Computed values

the gas-phase protolysis MoCl2I3 + HI → MoClI4 + HCl; ωB97X-D3(BJ); Mo-Cl distance (reacting bond in the first reactant): 2.27 Å; Mo-Cl Mayer bond order (reacting bond in the first reactant): 1.13; Hirshfeld charge on the Mo in the first reactant: 0.47 e; H-I distance (reacting bond in the second reactant): 1.61 Å; H-I Mayer bond order (reacting bond in the second reactant): 0.99